Simulation summary

Q: What does r²SCAN give for Rb₃TlRu₂O₈ (space group P3̄m1, trigonal)?
A: The largest spin moment within a sphere is 0.79 μB.